Simulation summary

Cd3 S5 Se1 Zn3 (space group Pmm2) / RPBE / volume per atom 20.0 Å³/atom
Ga1 In1 Lu2 O6 (space group P-6m2) / DFT-PBEsol (remark: doubtful) / computed Eg (direct) 2.270 eV
rutile (titania), -1% uniaxial strain along [001] / Buckingham (force field) / energy relative to the unstrained structure 1.166 meV/atom / uniaxial tensile stress (negative in compression) -3.702 GPa
C1 N1 Zr2 (space group C2/m), +1.2% biaxial strain in the (001) plane / DFT-r2SCAN / volume per atom 12.8 Å³/atom